Simulation summary

Within GW (G0W0 from r²SCAN), Ti₃Ni₃PtP₄ (Cm, no. 8) is found to have a calculated band gap of 0.86 eV.
Within r²SCAN+rVV10, V₃WSi₂C₆ (P3m1, no. 156) is found to have a calculated band gap of 0.00 eV.
CrCoCuCd (P4/nmm, no. 129) (fixed CrCoCuIn cell) was studied in DFT (PBEsol), where its calculated band gap equals 0.00 eV.
Within mTASK, MgMoN₂ (P3m1, no. 156) (ordered, space group P3m1, 25% unlike pairs) is found to have a calculated band gap of 0.00 eV.
Cs₂AgGeBr₅Cl (I4mm, no. 107) (fixed Cs₂AgPbBr₅Cl cell) was studied in HSE06 hybrid DFT, where its calculated band gap equals 0.00 eV.
Ba₂FeO₅ (I4mm, no. 107) (up-up-down spin configuration) was studied in r2SCAN meta-GGA, where its calculated band gap equals 0.00 eV.
Mg3CdBeSeTe4 (Cm) was studied in evGW0@r²SCAN, where its calculated band gap equals 2.82 eV.
WTi₂S₂Te₄ (P3m1, no. 156) (fixed WMo₂S₂Te₄ cell) was studied in HSE06+D3(BJ), where its calculated band gap equals 0.00 eV.
Within r2SCAN meta-GGA, Cd2Al3 (P-3m1) is found to have a calculated band gap of 0.00 eV.
UV₂ (Fd-3m, no. 227) (uniaxially strained by +4.5% along [001]) was studied in N12, where its calculated band gap equals 0.00 eV.
Within r2SCAN meta-GGA, Ti₃VCrN₅ (R3m, no. 160) (under biaxial strain of +2% in the (0001) plane, other dimensions fixed) is found to have a calculated band gap of 0.00 eV.
Within PBEsol+DMFT, YNi₂Ga (P6₃/mmc, no. 194) (-3% (0001) biaxial strain) is found to have a calculated band gap of 0.00 eV.